compound	symmetry	method	calculated Eg [eV]
Sb2S	P-3m1	r²SCAN+D4	0.00